portlandite CaH2O2 (+1.5% biaxial strain parallel to (0001), zero out-of-plane strain) was studied in PBE+D3(BJ), where its CBM effective mass equals 0.49 m₀.